First-principles data

Hg<sub>2</sub>ZnSb<sub>2</sub> in P3m1 by DFT-HSE06 → calculated band gap 0.0 eV